r2SCAN on HSE06 geometries run on α-quartz SiO₂, P_Si-P_Si, charge +1, spin 1/2, about C1 symmetry (remark: this charge is never the stable one) finished: net spin magnetization summed over all O sites = 0.44 electrons, net spin magnetization summed over all P sites = 0.55 electrons, net spin magnetization summed over all Si sites = 0.01 electrons
PBEsol on HSE06 geometries run on wurtzite ZnO (P63mc), Sn on Zn's site next to a vacancy of Zn, charge +2, spin 1, about Cs symmetry finished: net spin magnetization summed over all O sites = 1.71 electrons, net spin magnetization summed over all Sn sites = 0.00 electrons, net spin magnetization summed over all Zn sites = 0.29 electrons